First-principles data

β-Si3N4(0001) (NH2: 6.0 nm⁻², NH: 6.0 nm⁻²), band of the N-H stretch of weakly hydrogen-bonded NH bonded to two Si (one mode per cell) at the reacting site before the step N-H* + SiH3(NiPr2) → N-SiH3* + HNiPr2, 1.5 nm² cell | PBEsol (remark: not checked against measurements) | IR intensity per cell with the field normal to the surface: 19 km/mol